First-principles data

- m-ZrO2, cadmium-on-zirconium substitution, charge -1, spin 1/2, about C1 symmetry, nucleus: Zr with 7 O at 1.99 to 2.32 Å, 4.71 Å from the atom with the most spin: PBEsol on HSE06 geometries (remark: this charge is never the stable one) ⁹¹Zr quadrupole coupling constant CQ -18.4 MHz, Voronoi spin population of the atom 0.003 electrons
- ordered Hf0.5Zr0.5O2 (Pc), silicon-on-hafnium substitution paired with a lanthanum-on-hafnium substitution, polar orthorhombic phase, Hf and Zr in alternate (001) planes, charge 0, spin 1/2, about C1 symmetry, nucleus: Zr with 7 O at 2.05 to 2.26 Å, 2.26 Å from the atom with the most spin: HSE06 hybrid DFT (remark: a lower, rearranged state exists) ⁹¹Zr quadrupole coupling constant CQ -41.8 MHz, nuclear quadrupole coupling asymmetry η 0.07, Voronoi spin population of the atom -0.012 electrons, s-orbital spin population in the atom's PAW sphere -0.002 electrons, p-projected spin magnetization within the atom's PAW sphere -0.001 electrons, d-projected spin magnetization within the atom's PAW sphere -0.008 electrons
- zircon-type ZrSiO4, interstitial hydrogen paired with a phosphorus-on-silicon substitution, charge -1, spin 1/2, about C1 symmetry, nucleus: Zr with 8 O at 2.20 to 2.36 Å, with the most spin: r²SCAN on HSE06 geometries (remark: not checked against measurements; this charge is never the stable one) ⁹¹Zr quadrupole coupling constant CQ -39.8 MHz